Computed values

With HSE06 with spin-orbit coupling, we obtain for Pb3SnTe4 (Pmm2) an Eg(HSE06) − Eg(HSE06+SOC) of 0.68 eV.
Calculations on Zn2Be8PoTe9 (P1) with HSE06 with spin-orbit coupling yield an Eg(HSE06) − Eg(HSE06+SOC) of 0.39 eV.
Calculations on tetragonal Bi2MgSn (I-42d, no. 122) with HSE06 with spin-orbit coupling yield an Eg(HSE06) − Eg(HSE06+SOC) of 0.00 eV.